Computed values

We ran LDA on MnP-type PdSi (Pnma) (-3% biaxial strain in the (001) plane, other dimensions held) and found that its density of states within about 0.2 eV of the Fermi energy is 0.262 states/eV per atom, its E_strained − E_unstrained is 34.27 meV per atom and its direction-averaged in-plane stress σip (positive for tension) is -13.72 GPa.
We ran CHGNet 0.3.0 (machine-learned potential) on iridium pernitride (P2₁/c, monoclinic) (+2.4% biaxial strain in (010), no Poisson relaxation) (remark: doubtful) and found that its E_strained − E_unstrained is 19.25 meV per atom and its direction-averaged in-plane stress σip (positive for tension) is 12.25 GPa.
When TaNiGa (F-43m, cubic) is calculated with r²SCAN, the average electron effective mass is 0.39 m0.
When RbIF₂ (P6₃/mmc, hexagonal) is calculated with LDA, the mean atomic volume is 25.9 Å3/atom.
When Ag₃Cd₂BiO₆ (C2/m, monoclinic) (-3% biaxial strain in (010), no Poisson relaxation) is calculated with AM05, the density of states within about 0.4 eV of the Fermi energy is 0.204 states/eV per atom.
We ran r²SCAN+D3(BJ) on Rb₂Sb₂SSe₃ (P1, triclinic) (remark: doubtful: it includes the strain energy of another functional's geometry) and found that its formation enthalpy is -0.83 eV atom⁻¹.
We ran MACE-MPA-0 (machine-learned potential) on RbKSn₂Sb₂ (P4mm, tetragonal) and found that its formation enthalpy is -0.25 eV atom⁻¹.
We ran LDA on SrMgZn₅ (I-4m2, tetragonal) (cell parameters taken from SrMgAu₅) and found that its density of states within about 0.2 eV of the Fermi energy is 0.356 states/eV per atom.